Calculated properties

crystal  system  method  Bader charge on Cl for defect charge state q = +1 [e]  Bader charge on Cl for defect charge state q = -1 [e]
orthorhombic antimony triselenide  Cl_Se defect, on the 4c site with 3 Sb neighbours at a mean 2.76 Å  r2SCAN+rVV10  -0.63  -0.65